Computed values

With r2SCAN meta-GGA, we obtain for La₈Ge₅P (I4̄) a DOS at the Fermi level of 0.78 per eV per atom. Calculations on BaCu(SeO3)2 (P21/c) with r2SCAN meta-GGA yield a B_0 of 39 GPa. Calculations on LiPbP3O9 (P-1) with r2SCAN meta-GGA yield a hole effective mass m_h* at 12° from the b* axis of 1.6 mₑ, a hole effective mass at 6° from the normal to the bc plane of 3.0 mₑ and a hole effective mass at 10 degrees from the crystallographic c direction of 11 mₑ. Calculations on AgAu₅Al (P4/mmm) with r2SCAN meta-GGA yield an Au–Al nearest-neighbor distance of 2.59 Å, an Ag–Au nearest-neighbor distance of 2.93 Å and a nearest-neighbour spacing d(Au–Au) of 2.93 Å. With r²SCAN+rVV10 shifted to the HSE06 gap, we obtain for Cs2ZrI6 (Fm-3m) an α_direct at λ = 589 nm of 0.00 per μm and an ideal solar conversion efficiency of a 0.5 micron thick PV cell without phonon-assisted absorption of 7.7 %. With r2SCAN meta-GGA, we obtain for SrPd₄Zn₂Al (R3̄m) a reflectance at 450 nm of 48 %, a reflectance at 550 nm of 58 %, a reflectance at 633 nm of 66 % and a reflectance at 650 nm of 67 %. With r²SCAN+rVV10, we obtain for Rb₂(O₂)Br₂ (P3̄m1) a conduction-band density-of-states effective mass of 20 mₑ, an effective density of states at the conduction band edge at 300 K of 2.3e+21 cm⁻³, an energy distance to the next-lowest conduction band with the same spin orientation of 0.00 eV, a ΔE from CBM to opposite-spin CBM of 3.06 eV, an effective mass of a hole (m*_h) of 3.0 mₑ and a valence-band density-of-states effective mass of 3.8 mₑ. Calculations on Mg₃WN₃ (Cmcm) with r2SCAN meta-GGA yield a reflection dip wavelength λ_dip of 670 nm and a reflectivity at the bottom of the spectral dip of 28 %.